- Nb2Fe3Ir (R-3m, no. 166): r2SCAN first-neighbor distance r(Fe–Fe) 2.44 Å, closest Fe–Ir contact distance 2.52 Å, closest Nb–Ir contact distance 2.86 Å
- Ca4CdSe5 (R-3m, no. 166): r2SCAN+rVV10 closest Cd–Se contact distance 2.86 Å, closest Ca–Se contact distance 2.95 Å